Formula & Space group & Theory & Theoretical density [g/cm³] & Cohesion energy [eV per atom] & Total density of states (TDOS) at E$_{F}$ [per eV per atom] \\
\hline
Th$_{4}$FeC$_{3}$ & Amm2 & r2SCAN & 10.90 & 6.58 & 0.622 \\